DFT results

| Crystal | Symmetry | Case | Functional | Surface energy per unit area [J/m^2] |
|---|---|---|---|---|
| Cd2HgS3 | Cc | (13-3) facet | r²SCAN+rVV10 | 0.51 |
| Mn2Pd5Sn | Pbam | (110) surface | r²SCAN+rVV10 | 1.84 |
| LiNbO3-type TiMgO3 | - | (10-14) facet | DFT (r2SCAN) | 1.49 |
| Zn2Si2As3P | C2 | (11-1) facet | r²SCAN+rVV10 | 0.96 |
| In8CoSc2 | P4/mmm | (101) facet, treated as non-magnetic | DFT (r2SCAN) | 0.89 |
| IrMn3Nb2 | P6_3/mmc | (10-11) facet | DFT (r2SCAN) | 2.50 |
| NbZr2C2 | C2/m | (001) facet | DFT (r2SCAN) | 2.22 |
| HgAg2SI2 | Cmc2_1 | (110) facet | r²SCAN+rVV10 | 0.23 |